According to r²SCAN, H substituting for O in Mg2SiO4 (Fd-3m) (1 in 32) has a net spin moment of the cell of 1 μB and a largest spin moment on one atom of 0.046 μB. According to GGA-PBEsol, Li2TeF6 (No. 162) has a lattice constant a of 5.057 Å, a lattice constant c of 4.702 Å, a density of 4.074 g/cm³, a mean distance to the nearest neighbour of 2.030 Å and a shortest distance between two atoms of 2.023 Å. At the r2SCAN+rVV10 level, a cobalt substitutional on magnesium in bridgmanite (magnesium metasilicate) (on 1 of 8 sublattice sites) shows a net spin moment of the cell of 3 μB and a largest spin moment on one atom of 2.575 μB. At the SOGGA level, a neutral magnesium vacancy in Mg2Pt9Sb (No. 123) (24-atom supercell, referenced to the pure elements) shows a defect formation energy of 3.62 eV.